| formula | symmetry | functional | crystallographic density D_x [g/cc] | formation energy with respect to competing phases [meV per atom] | E_coh per atom [eV atom⁻¹] | electronic DOS g(E_F) [per eV per atom] |
|---|---|---|---|---|---|---|
| Ga4B39N32 | P-3m1 | DFT (r2SCAN) | 2.47 | 57 | 6.53 | 0.03 |